DFT results

the study of adsorption in HSE06+D4 (starting from r2SCAN's structures) predicts that a (001)-oriented surface of barium bismuth oxide (Ba5Bi2O2) (space group #62) (slab: large) (remark: at this coverage) has an adsorption energy of hydrogen from HSE06 with the D4 dispersion correction of 0.04 eV.

r2SCAN+rVV10 predicts that potassium dysprosium sulfide (KDyS2) (space group #166) has a rigidity modulus of 33 GPa and an E-modulus of 81 GPa.

r2SCAN gives a (110)-oriented surface of silver magnesium indium selenide (AgMg2InSe4) (space group #31) an E_vac − E_VBM of 5.98 eV.

r2SCAN predicts that zirconium tantalum nitride (Zr3TaN2) (space group #11) has a calculated bandgap of 0.00 eV.

r2SCAN+U gives Mn2FeP3O12 (space group #6) a rigidity modulus of 42 GPa and an E-modulus of 102 GPa.

the study of a defect (r2SCAN, against HSE06's band edges) gives Co substituting for Ge in Ge3Si (space group #115) an E_f(defect) at E_F = (E_V + E_C)/2 for the most favorable chemical potentials of 2.64 eV and an E_form (lowest-energy defect site, midgap E_F, growth conditions favouring the defect) of 2.64 eV.

r2SCAN predicts that a (001)-oriented surface of double perovskite YSr2SbO6 has a surface energy per unit area of 1.23 J m⁻².

an optimally tuned hybrid (PBE-based, with a spin-orbit correction) gives beta-CdP2 (space group P43212) an excess of the minimum direct energy gap over E_g as predicted by the optimally tuned hybrid of 0.18 eV.

r2SCAN+rVV10 gives Sr3Ge2O7 (space group #139) a bulk elastic modulus of 158 GPa.

the study of a defect (r2SCAN, against HSE06's band edges) predicts that an interstitial Co atom in wurtzite cadmium selenide has an E_f(defect) at E_F = (E_V + E_C)/2 for the most favorable chemical potentials of 1.33 eV and a formation energy of the interstitial with the Fermi level at midgap, referenced to the pure element of 1.33 eV.

r2SCAN gives the (211) surface of Sr3PbI8 (space group P-1) a surface energy per unit area of 0.15 J m⁻².

r2SCAN predicts that MoMg7Li8Rb8O16 (space group #1) has a rigidity modulus of 23 GPa and an E-modulus of 61 GPa.

r2SCAN+rVV10 predicts that a (100)-oriented surface of zirconium tin fluoride (ZrSnF6) (space group #13) has a surface energy per unit area of 0.33 J m⁻².

r2SCAN predicts that strontium vanadium chloride (Sr2VCl6) (space group #150) has an atomic volume of 28.8 Å3/atom.

r2SCAN+rVV10 gives intermetallic LaPtSn2 (space group #71) a density ρ of 9.64 g/cc, an E_compound − E_competing phases of -6 meV atom⁻¹, a cohesive energy E_c of 5.29 eV atom⁻¹ and a density of states at the Fermi level of 0.37 per eV per atom.

r2SCAN+rVV10 predicts that indium phosphide (InP) has a net magnetic moment μ of 0.00 Bohr magnetons per atom.